DFT results

Within GGA-PBEsol, InGa3Sb2As2 in P3m1 is found to have an energy of formation of -0.15 eV per atom. Cs2LiSb in F-43m was studied in GGA-PBEsol, where its energy of formation equals -0.33 eV per atom. Within r²SCAN, InAl6P6As in R3m is found to have an energy of formation of -0.66 eV per atom. Within optPBE-vdW, AlNiCu2 in Pmm2 is found to have an energy of formation of -0.24 eV per atom.